Calculated properties

Formula & Space group & Case & Theory & Remark & Result & observed \\
\hline
cation-ordered orthorhombic N$_2$TiZn & - & In incorporated on the Ti sublattice ($\mathrm{In_{Ti}}$), site fraction 1/8 & vdW-DF-cx & doubtful: the moment doesn't fit the electron count, so bands are partly filled on this k-mesh & net spin moment of the cell 0.583 μB; largest spin moment on one atom 0.070 μB & - \\
orthorhombic FeNb$_8$ (001) surface & #69 & 6.8 Å slab & MEAM (force field) & - & surface energy 2.30 J/m2 & - \\
tetragonal AlCoTa$_4$ (101) surface & #124 & 7.8 Å slab & DFT (PBEsol) & - & density of states within about 0.2 eV of the Fermi level 1.030 states/eV per atom & - \\
trigonal Ba$_3$Fe$_2$O$_9$Ru & #164 & - & r2SCAN meta-GGA & - & density of states within about 0.4 eV of the Fermi level 0.198 states/eV per atom; spin polarisation near the Fermi level 40.78 %; largest spin moment on one atom 3.678 μB & - \\
InGaAs2 & Amm2 & (010) surface, 8.2 Å film & r2SCAN meta-GGA & - & work function 4.50 eV & - \\
Cu2O & P43212 & (100) surface, 3.7 Å film & r2SCAN meta-GGA & doubtful: a label or description may not fit the structure that was computed & ionization energy 5.23 eV & Cu2O (Pn-3m): ionisation energy = 5.4 eV \\
monoclinic Cl$_2$H$_3$Rb$_5$ & #12 & - & TASK & doubtful & hole mass (harmonic mean over directions) 5.482 m_e & - \\
monoclinic MoS$_2$Te$_2$W & #6 & - & DD-PBE0 & - & calculated widest gap near the Fermi level 0.919 eV; calculated gap between filled and empty levels 0.919 eV & - \\
orthorhombic perovskite AlO$_3$Sc & - & Lu incorporated on the Sc sublattice ($\mathrm{Lu_{Sc}}$), doped with 12.5% lutetium & DFT (PBEsol) & - & calculated widest gap near the Fermi level 4.630 eV; calculated gap between filled and empty levels 4.630 eV & - \\
monoclinic Ag$_2$Al$_2$S$_3$Te & #5 & - & PET-MAD-S 1.6 (machine-learned potential) & - & bulk modulus 56 GPa & - \\
trigonal FeSe$_2$Ti$_3$Zr$_3$ & #157 & - & PET-OMat-S (machine-learned potential) & - & volume 17.6 Å³/atom & - \\
Pd2In3 & - & (100) film, about 11 Å thick & HSE06 hybrid DFT & doubtful & density of states within about 0.2 eV of the Fermi level 0.352 states/eV per atom & - \\
rhombohedral HgSeTeZn & #160 & neutral antisite Zn on the Hg sublattice ($\mathrm{Zn_{Hg}}$) (next to 3 Se and 1 Te), 32-atom supercell, elemental reference states & DFT (PBEsol) & - & formation energy -0.66 eV & - \\
cubic AuSiV$_6$ & #200 & neutral Si-site vacancy ($\mathrm{v_{Si}}$), 32-atom host supercell & DFT (PBEsol) & - & density of states within about 0.4 eV of the Fermi level 1.264 states/eV per atom; net spin moment of the cell 0.000 μB; largest spin moment on one atom 0.000 μB & - \\
tetragonal AgAuZr$_6$ & #139 & neutral Au-site vacancy ($\mathrm{V_{Au}}$), 32-atom host supercell & SOGGA11 & - & density of states within about 0.4 eV of the Fermi level 0.906 states/eV per atom & - \\
CuGa$_{2}$AsSe$_{2}$ & I$\bar{4}$m2, #119 & Sn-for-As substitution ($\mathrm{Sn_{As}}$), substituted fraction x = 1/9 & N12 & - & substitution energy 1.67 eV & - \\